* rhombohedral KLi$_{3}$B$_{4}$O$_{8}$ (space group R$\bar{3}$): r²SCAN centroid of the K-projected phonon DOS 139 cm-1, centroid of the Li-projected phonon DOS 393 cm-1, centroid of the B-projected phonon DOS 889 cm-1, centroid of the O-projected phonon DOS 553 cm-1